formula	space group	system	method	remark	result
vacancy-compensated Sc-doped Pca2₁ ZrO$_2$, Sc on 6.25% of cation sites and vacancies on 1.56% of O sites	-	zero stress, one Zr$_{30}$Sc$_2$O$_{63}$ SQS supercell, coherent switching, oxygen moving across the cation planes, Pbcm pathway	LDA	not checked against measurements	switching barrier E$_b$ 133.3 meV per formula unit; energy difference between the reversed and initial states at fixed dopant positions 1.5 meV per formula unit; switched charge density along c divided by two (P$_s$) 66.4 μC/cm²
β-Si3N4	P63/m	Se on N's site, charge -3, on the N site with 3 Si at 1.73 to 1.74 Å, atom: Se with 5 Si at 2.30 to 2.90 Å and 6 N at 2.67 to 2.93 Å, part of the defect	HSE06 ΔSCF on r²SCAN geometries	such values missed their lab check, which had only other elements	Se 3d core-level binding energy shift relative to substitutional Se on the N site in charge state +1 -4.73 eV
amorphous SiO$_2$ with a surface concentration of 1.4 free –OH sites/nm²	-	etch step (*O)3Si(OH) + HF(g) → (*O)2SiF(OH) + *OH (HF breaking the Si-O back bond), Si center with Si-O distances of 1.62, 1.64, 1.64 and 1.66 Å before reaction, 1.64 Å bond cleaved, 1.45 nm² simulation cell	transition-state theory on RPBE//r²SCAN+rVV10	r2SCAN+rVV10 missed its lab check on barriers; a lower adsorbed state, with the proton already passed, may exist; one patch of a glass that a learned potential made; one site of one small amorphous model; the surface is metastable, as it has a lower form	common logarithm of the rate coefficient in s⁻¹ for crossing the barrier from the adsorbed state at 25 °C -8.6
amorphous 1:3:2 indium-gallium-zinc oxide	-	Ga atom (bonded to 4 O at 1.82 to 1.86 Å) (the 2nd highest in coupling of 3 such), quenched sample no. 7, free of defects	r2SCAN	such values missed their lab check; a learned potential made the glass	C_Q (e²qQ/h) of ⁷¹Ga -12.7 MHz; electric field gradient asymmetry parameter 0.21
zinc-blende BP	No. 216	Sb-for-B substitution, neutral defects at 1e20 cm⁻³	HSE06 (partly with r²SCAN force constants) + T-matrix and Boltzmann transport	the same calculation in r2SCAN missed its lab check; rough, as its electronic state depends on the k-points	κ$_L$ (300 K, defect mass perturbation only) 148 W/mK; κ$_{lat}$ at 300 K with the defect modeled as a pure force-constant perturbation 177 W/mK
amorphous 1:1:2 indium-gallium-zinc oxide	-	O atom (bonded to 2 In and 2 Zn; 3.16 Å from the defect) at an O vacancy (charge +2; the missing O was bonded to 1 In and 3 Zn; nearest metals Zn at 2.0 Å, Zn at 2.0 Å, Zn at 2.3 Å, In at 2.4 Å and In at 3.3 Å)	r2SCAN	such values missed their lab check; a learned potential made the glass; includes a lasting rearrangement of the glass	C_Q(¹⁷O) 2.20 MHz; electric field gradient asymmetry parameter 0.61
Al vacancy on Al-terminated D023 Al3Zr(112)	-	most stable termination, unreconstructed	r2SCAN	this method missed its lab check on pure metals' adatoms; a lower path may exist; may include the magnetism of the slab's underside	migration energy barrier transverse to [-110] 1.37 eV; Arrhenius activation energy for diffusion (formation + migration) at right angles to [-110], stoichiometric material at 300 °C 2.64 eV
gaseous SnH2(NCO)	-	name: dihydrido(isocyanato)tin	ωB97M-V//ωB97X-D3(BJ)	not checked against measurements	ionization energy (adiabatic) 7.76 eV
polar orthorhombic (Pca21) Hf0.25Zr0.75O2 with Ce on 6.25% of the cation sites	-	stress-free, one quasi-random Zr23Hf7Ce2O64 cell, uniform polarization reversal through the tetragonal structure	LDA	the same calculation in r2SCAN+rVV10 missed its lab check; real films switch at far lower fields	intrinsic coercive field from the maximum slope of the switching path, forward 10.0 MV/cm; homogeneous-switching coercive field from the path's steepest slope, backward 9.5 MV/cm
Si$_{28}$B$_{24}$N$_{54}$C$_8$H$_{10}$ model of amorphous SiBCN with 8 at.% hydrogen	-	reaction B-C + H2 → B-H + H-C of one molecule with one B-C bond, one 1.64 Å bond picked for low TS energy, with 1 N and 2 C on the attacked B and 2 B and 2 Si on the leaving C, whose other bonds make 91°, 117° and 121° with the reacting bond	PBE0-D3(BJ) on r²SCAN+rVV10 geometries	not checked against measurements; the glass is a bond-switching model; this glass's gap and easiest reactions may be those of defects	encounter complex energy relative to the infinitely separated molecule and glass -0.18 eV
amorphous HfO2 with 6.7 OH per nm², after adsorbing 6.7 HF per nm²	-	removal of one surface atom as H2O(g), 1.20 nm² cell	HSE06//r²SCAN+rVV10	not checked against measurements; a rebuilt layer, which a real surface needn't reach; an upper bound; one patch of a glass that a learned potential made	lowest removal energy found among the sites, with any ligands supplied by the surface 0.68 eV
gas-phase I⁺ formation via e⁻ + GeI → Ge + I⁺ + 2e⁻	-	-	PBE0-D3(BJ)//ωB97X-D3(BJ)	not checked against measurements; an atom's spin-orbit lowering may be too small	thermochemical threshold at 0 K 13.34 eV
the gas-phase addition MoO2F2 + BCl3 → MoO(BCl2O)ClF2	-	-	ωB97X-D3(BJ)	-	B···Cl separation in the product after cleavage of this bond 4.48 Å; Mayer's bond order for the ruptured boron-chlorine bond in the reaction product 0.00; Mo-Cl distance in the product (new bond) 2.25 Å; MBO(Mo–Cl) for the new bond in the product 1.10; B-O distance in the product (new bond) 1.34 Å; MBO(B–O) for the new bond in the product 1.33
an adatom of F on free-standing monolayer 1T-PtS2	-	-	HSE06	such values missed their lab check	(+1/0) thermodynamic transition level above the valence band edge 1.29 eV; donor ionization energy (+1/0) 1.39 eV; (+1/0) charge transition level relative to the vacuum level -5.72 eV; acceptor ionization energy (0/-1) 2.01 eV; (0/-1) thermodynamic transition level below the conduction band edge 0.68 eV; (0/-1) charge transition level relative to the vacuum level -5.01 eV
amorphous oxide of In and Zn in the atomic ratio 1:3	-	O atom (bonded to 2 In and 2 Zn at 1.96 to 2.18 Å), quenched sample no. 4, free of defects	r2SCAN	such values missed their lab check; a learned potential made the glass	C_Q(¹⁷O) -2.91 MHz; electric field gradient asymmetry parameter 0.83
the aqueous conversion of [YF2(OH)(H2O)4] (capped octahedral, singlet) to [YF2(OH)(H2O)2] (trigonal bipyramidal, singlet)	-	balanced by liquid water	ωB97M-V/SMD//B3LYP-D4 with no outer waters	not checked against measurements	standard ΔG at 25 °C 8.4 kJ mol⁻¹
perovskite compound SrTiO$_3$	-	(001) film at +2% biaxial strain, space group Ima2	PBEsol	not checked against measurements	lowest optical phonon frequency ω(Γ) for the 20-atom cell with no LO-TO correction 54 cm-1; frequency of the highest zone-center optical mode (20 atoms per cell, no LO/TO splitting) 807 cm-1
an antiparallel bilayer of HfSe2 in AbC AcB stacking	-	sites lettered from the bottom, anions in capitals	optB86b-vdW	not checked against measurements; sensitive to the choice of valence shells	interlayer gap Δz between the interfacial atomic planes 3.114 Å
hydroxylated m-ZrO$_2$(-111) surface (4.5 bridging OH/nm²)	-	reaction HfI4 → HfI3* + I*, 1.33 nm² surface unit cell	ωB97M-V//r²SCAN+rVV10	r2SCAN+rVV10 missed its lab check on barriers	energy of the transition state with respect to the separated reactants -3.15 eV
Ag single atom + V_Se(top) + V_Se(bottom), same column, in free-standing 1H-WSe$_2$ monolayer	-	-	RPBE on r²SCAN+rVV10 geometries	the same calculation in r2SCAN+rVV10 missed its lab check	binding energy at the global-minimum site with respect to the free atom, positive if bound 1.09 eV; energy at the penetration transition state, referenced to the free atom 2.49 eV; energy relative to an adatom on the pristine sheet at its deepest site -1.02 eV; energy at the top of the pass-through path measured from the adatom state on the pristine monolayer 2.56 eV
amorphous 5:1:6 indium-gallium-zinc oxide	-	O atom (neighbours Ga at 1.87 Å (which has 3 O), Zn at 2.00 Å (4 O), In at 2.22 Å (6 O); 2.89 Å from the defect) at an O vacancy (charge +1; the missing O was bonded to 1 In, 1 Ga and 1 Zn; nearest metals Ga at 1.8 Å, Zn at 2.1 Å, In at 2.4 Å, Zn at 3.3 Å and Zn at 3.8 Å)	LAK on r²SCAN geometries	not checked against measurements; a learned potential made the glass; it may ionize in a larger cell; this form is never the stable one in HSE06	oxygen-17 isotropic hyperfine coupling (HFC) -66.2 MHz; oxygen-17 principal hyperfine parameter A of smallest magnitude -55.7 MHz; principal ¹⁷O hyperfine coupling constant of intermediate magnitude -56.1 MHz; largest-magnitude ¹⁷O A-tensor principal component -86.7 MHz
ZrO$_2$ (Pca2₁) doped with Ce at 18.8% of the cation sublattice	-	zero pressure, single Zr$_{26}$Ce$_6$O$_{64}$ SQS realization, lowest switching path found with all atoms free to move independently, 32 f.u.	HSE06 on r²SCAN+rVV10 geometries	-	computed E$_{gap}$ (at the transition state) 3.84 eV
migration of the Al self-interstitial along the Σ5 (210)[001] STGB in CsCl-type NiAl	-	-	r2SCAN	not checked against measurements	energy barrier to migration along [001] 0.92 eV
amorphous 1:2:1 indium-gallium-zinc oxide	-	O atom (bonded to 3 Ga at 1.86 to 1.91 Å), quenched sample no. 4, free of defects	r²SCAN with semicore states	such values missed their lab check; a learned potential made the glass	C_Q(¹⁷O) 6.13 MHz